DFT results

h-BN [P63/mmc], vacancy of B, at the measured lattice, charge 0, spin 1/2, about C2v symmetry, nucleus: B with 3 N at 1.40 to 1.45 Å, 1.4 Å from the atom with the most spin, mean of 2 alike by r2SCAN on HSE06 geometries (remark: may be spin-contaminated; in a test radical the isotropic part was over 25% off the all-electron value) => isotropic ¹¹B hyperfine coupling a -15.8 MHz, axial ¹¹B hyperfine coupling b (A∥ = a + 2b) 6.91 MHz
4H-SiC [P63mc], B on C's site next to Ge on Si's site, 4H polytype, charge +1, spin 1, on the hexagonal site of Si and the quasi-cubic site of C, about C1 symmetry, nucleus: B with 3 Si at 1.93 to 2.00 Å and 1 Ge at 2.04 Å, part of the defect and with the most spin by DD-PBE0 on HSE06 geometries (remark: the ground state is unsure) => isotropic ¹¹B hyperfine coupling a 7.53 MHz, axial ¹¹B hyperfine coupling b (A∥ = a + 2b) -9.11 MHz, quadrupole coupling eQVzz/h of ¹¹B -1.84 MHz, net spin on the atom (in its Voronoi cell) 0.501 electrons